Calculated properties

Compound & Space group & Case & Theory & ρλ product along [001] [10⁻¹⁶ Ω m²] \\
\hline
hexagonal close-packed Al & - & - & DFT-PBEsol & 4.351 \\
CuIr & P4/mmm & 1 + 1 superlattice & BLYP & 5.828 \\
AgAl & P4/mmm & 1 + 1 superlattice & r2SCAN+rVV10 & 8.872 \\
IrPd & P4/mmm & 1 + 1 superlattice & vdW-DF & 5.169 \\
InSn & P4/nmm & 2 + 2 superlattice & DFT-PBE & 10.10 \\
bct Sn & I4/mmm & - & DFT-PBE & 6.858 \\
LiAg & R-3m & 1 + 1 superlattice & DFT-PBEsol & 11.11 \\
AgAu & P4/mmm & 1 + 1 superlattice & PW91 & 10.36 \\